Simulation summary

GGA-PBEsol run on TaPd₂ (space group Immm), Ni substituting for Pd (NiPd), 1 in 18 finished: density of states within about 0.4 eV of the Fermi level = 0.590 states/eV per atom
HSE run on PtPd₈As₂(110) surface (space group C2/m), 11.5 Å film finished: work function = 4.73 eV
r2SCAN+SOC run on ZrAuIn(112̄0) surface (space group P6₃mc), 4.6 Å film (remark: doubtful: it includes the strain energy of another functional's geometry) finished: surface energy = 1.34 J/m²
GGA-PBEsol run on Ta₂BP (space group P6₃/mmc), neutral P self-interstitial (Pᵢ), 32-atom cell, from the pure elements finished: formation energy = 3.12 eV
vdW-DF-cx run on Nb3N (space group Pnma), (001) surface, 8.1 Å film (remark: doubtful: it includes the strain energy of another functional's geometry) finished: surface energy = 2.95 J/m²
r²SCAN run on La₂Ni₂SbP (space group P6̄m2), Au substituting for Ni (AuNi) (next to 3 Sb), 1 in 8 finished: lattice constant a = 4.241 Å, lattice constant c = 8.486 Å, mean distance from the doped site to its 3 nearest neighbours = 2.601 Å, change in volume per atom = 2.177 %
HSE run on TaNbCo₃Cu (space group Amm2), W substituting for Ta (WTa), 1 in 6 (remark: doubtful: the cells may differ in a second way, such as a distortion that only some of them made, so their differences needn't come from the stated change) finished: substitution energy = 0.30 eV
PET-OMat-S (machine-learned potential) run on V₃Cr(010) surface (space group Immm), 4.1 Å film finished: surface energy = 2.57 J/m²
HSE03 run on RbNbAsO5Cl (space group P4/nmm), (100) surface, 10.0 Å film finished: electron affinity = 3.66 eV
vdW-DF-cx run on FePtNi(100) surface (space group C2), 8.5 Å film finished: density of states within about 0.2 eV of the Fermi level = 0.984 states/eV per atom, spin polarisation near the Fermi level = -64.91 %, largest spin moment on one atom = 3.097 μB
HSE06@PBE run on bromargyrite (AgBr), (001) surface plane, 14.2 Å film finished: theoretical smallest direct gap = 3.484 eV; vs measured: bulk AgBr (phase not stated): smallest direct gap = 4.44 eV (4.2 K, exciton peak plus binding energy, optical absorption)
HSEsol run on In2BPAs2 (space group Imm2) finished: density of states within about 0.4 eV of the Fermi level = 0.021 states/eV per atom